Relaxed structures from a DFT study of Bi on Ge's site next to C on Ge's site in Ge (Fd-3m); at the measured lattice

They can include metastable forms, forms that only their symmetry keeps from distorting, and reference structures, such as a clean host or a free molecule. Many lattices were held, and may come from another functional. Learned potentials proposed many of the starting structures, and made any amorphous part.

A supercell with the defect (1 Bi, 1 C and 214 Ge atoms, net moment 1 μB), relaxed in HSE06:
216
Lattice="-16.9712 0.0001 0 -0.0001 16.9732 0 0 0 -16.9735" pbc="T T T"
Ge -1.845 9.316 -16.388
Ge -16.376 11.745 -16.378
Ge -16.266 0.699 -16.268
Ge -10.617 0.693 -16.266
Ge -4.943 0.704 -16.268
Ge -13.431 3.529 -16.265
Ge -7.763 3.548 -16.267
Ge -2.115 3.537 -16.262
Ge -10.6 6.361 -16.265
Ge -4.888 6.429 -16.275
Ge -7.771 9.196 -16.268
Ge -10.609 12.015 -16.263
Ge -4.952 12.023 -16.255
Ge -13.496 14.793 -16.271
Ge -7.775 14.845 -16.268
Ge -2.122 14.854 -16.255
Ge -16.248 6.347 -16.248
Ge -13.418 9.175 -16.247
Ge -12.019 2.114 -14.852
Ge -6.357 2.123 -14.857
Ge -0.702 2.116 -14.852
Ge -9.184 4.95 -14.853
Ge -3.529 4.959 -14.858
Ge -6.352 7.787 -14.859
Ge -0.681 7.784 -14.857
Ge -14.849 10.582 -14.852
Ge -9.186 10.607 -14.853
Ge -3.427 10.616 -14.938
Ge -0.712 13.33 -14.938
Ge -12.028 13.431 -14.857
Ge -14.855 16.256 -14.857
Ge -9.192 16.26 -14.857
Ge -14.838 4.935 -14.842
Ge -12.004 7.768 -14.84
Ge -6.366 13.434 -14.842
Ge -3.533 16.268 -14.843
Ge -4.888 9.203 -13.501
Ge -16.274 14.788 -13.501
Ge -13.438 0.698 -13.438
Ge -7.779 0.707 -13.446
Ge -2.121 0.709 -13.43
Ge -16.263 3.529 -13.433
Ge -10.602 3.531 -13.437
Ge -4.948 3.541 -13.443
Ge -13.432 6.36 -13.432
Ge -7.77 6.367 -13.439
Ge -2.119 6.373 -13.446
Ge -16.248 9.176 -13.419
Ge -10.6 9.193 -13.433
Ge -13.443 12.02 -13.442
Ge -7.782 12.021 -13.431
Ge -2.121 12.021 -13.43
Ge -10.612 14.849 -13.443
Ge -4.95 14.849 -13.433
Ge -6.329 10.605 -12.057
Ge -0.703 16.234 -12.055
Ge -14.849 2.114 -12.021
Ge -9.187 2.118 -12.025
Ge -3.532 2.13 -12.025
Ge -12.015 4.947 -12.019
Ge -6.357 4.954 -12.027
Ge -0.701 4.958 -12.03
Ge -14.838 7.77 -12.007
Ge -9.184 7.78 -12.022
Ge -3.529 7.786 -12.031
Ge -12.025 10.606 -12.03
Ge -0.701 10.603 -12.025
Ge -14.855 13.433 -12.032
Ge -9.2 13.435 -12.025
Ge -3.533 13.438 -12.023
Ge -12.023 16.26 -12.027
Ge -6.365 16.27 -12.029
Ge -16.266 0.691 -10.619
Ge -10.612 0.704 -10.612
Ge -4.951 0.712 -10.615
Ge -13.436 3.531 -10.603
Ge -7.776 3.541 -10.613
Ge -2.12 3.542 -10.614
Ge -16.263 6.361 -10.601
Ge -10.602 6.365 -10.603
Ge -4.948 6.371 -10.613
Ge -13.431 9.192 -10.601
Ge -7.763 9.195 -10.62
Ge -2.115 9.19 -10.609
Ge -16.262 12.015 -10.609
Ge -10.614 12.021 -10.612
Ge -4.947 12.019 -10.614
Ge -13.443 14.849 -10.612
Ge -2.117 14.847 -10.613
Ge -7.783 14.852 -10.615
Ge -12.021 2.118 -9.19
Ge -6.363 2.127 -9.2
Ge -0.703 2.128 -9.2
Ge -14.849 4.949 -9.186
Ge -9.187 4.952 -9.191
Ge -3.532 4.953 -9.202
Ge -12.019 7.779 -9.186
Ge -6.357 7.784 -9.195
Ge -0.702 7.78 -9.188
Ge -14.847 10.605 -9.189
Ge -9.196 10.607 -9.203
Ge -3.531 10.606 -9.2
Ge -12.023 13.436 -9.202
Ge -6.366 13.437 -9.203
Ge -0.702 13.434 -9.199
Ge -14.854 16.26 -9.195
Ge -9.196 16.267 -9.2
Ge -3.534 16.269 -9.203
Ge -13.445 0.707 -7.779
Ge -7.783 0.712 -7.784
Ge -2.124 0.714 -7.787
Ge -16.266 3.547 -7.763
Ge -10.612 3.54 -7.776
Ge -4.951 3.542 -7.784
Ge -13.438 6.366 -7.771
Ge -7.779 6.373 -7.779
Ge -2.121 6.358 -7.781
Ge -16.266 9.196 -7.771
Ge -10.616 9.194 -7.766
Ge -4.943 9.195 -7.776
Ge -13.43 12.02 -7.782
Ge -7.791 12.027 -7.791
Ge -2.119 12.018 -7.785
Ge -16.266 14.844 -7.775
Ge -10.615 14.853 -7.783
Ge -4.954 14.855 -7.788
Ge -14.854 2.123 -6.359
Ge -9.196 2.128 -6.366
Ge -3.534 2.131 -6.368
Ge -12.023 4.955 -6.359
Ge -6.365 4.957 -6.369
Ge -14.854 7.784 -6.355
Ge -9.192 7.785 -6.359
Ge -3.532 7.771 -6.367
Ge -6.38 10.608 -6.384
Ge -0.71 10.613 -6.359
Ge -14.84 13.434 -6.368
Ge -9.201 13.437 -6.369
Ge -3.537 13.438 -6.379
Ge -12.027 16.269 -6.368
Ge -6.366 16.271 -6.37
Ge -0.706 16.276 -6.375
Ge -0.702 4.983 -6.333
Ge -12.049 10.604 -6.337
Ge -10.615 0.711 -4.952
Ge -4.954 0.716 -4.954
Ge -7.783 3.543 -4.951
Ge -2.122 9.182 -4.953
Ge -16.253 12.021 -4.952
Ge -4.988 12.049 -4.985
Ge -7.788 14.857 -4.957
Ge -2.146 14.876 -4.975
Ge -16.266 0.703 -4.943
Ge -13.443 3.54 -4.948
Ge -2.118 3.541 -4.946
Ge -16.273 6.428 -4.887
Ge -10.612 6.371 -4.948
Ge -4.95 6.361 -4.949
Ge -13.495 9.198 -4.892
Ge -7.775 9.195 -4.944
Ge -10.612 12.018 -4.947
Ge -13.433 14.848 -4.947
Ge -3.625 10.563 -3.633
Ge -0.657 13.519 -3.618
Ge -12.023 2.13 -3.535
Ge -6.366 2.131 -3.535
Ge -0.702 2.127 -3.533
Ge -14.855 4.959 -3.531
Ge -9.2 4.953 -3.534
Ge -3.533 4.951 -3.537
Ge -12.028 7.784 -3.53
Ge -6.366 7.77 -3.533
Ge -9.197 10.604 -3.534
Ge -12.018 13.435 -3.534
Ge -6.383 13.441 -3.54
Ge -14.84 16.268 -3.533
Ge -9.201 16.27 -3.535
Ge -3.537 16.28 -3.537
Ge -0.712 7.865 -3.429
Ge -14.931 10.607 -3.434
Ge -13.43 0.71 -2.119
Ge -7.792 0.719 -2.126
Ge -2.12 0.713 -2.117
Ge -16.262 3.536 -2.113
Ge -10.614 3.54 -2.12
Ge -4.947 3.542 -2.118
Ge -13.443 6.37 -2.119
Ge -7.783 6.359 -2.121
Ge -2.121 6.357 -2.12
Ge -10.609 9.191 -2.114
Ge -4.952 9.183 -2.122
Ge -13.432 12.019 -2.118
Ge -7.786 12.02 -2.119
Ge -10.612 14.849 -2.117
Ge -16.253 14.853 -2.12
Ge -4.99 14.886 -2.148
Bi -1.946 11.827 -1.925
Ge -16.375 9.306 -1.845
Ge -14.847 2.117 -0.704
Ge -9.197 2.13 -0.705
Ge -3.532 2.127 -0.705
Ge -12.025 4.958 -0.705
Ge -6.33 4.985 -0.704
Ge -0.701 4.952 -0.702
Ge -14.849 7.78 -0.681
Ge -9.186 7.781 -0.706
Ge -3.427 7.865 -0.715
Ge -12.022 10.603 -0.701
Ge -6.357 10.612 -0.711
Ge -14.931 13.335 -0.706
Ge -9.197 13.435 -0.703
Ge -3.626 13.534 -0.662
Ge -12.05 16.238 -0.703
Ge -6.381 16.285 -0.707
Ge -0.71 16.26 -0.712
C -0.441 10.358 -0.459
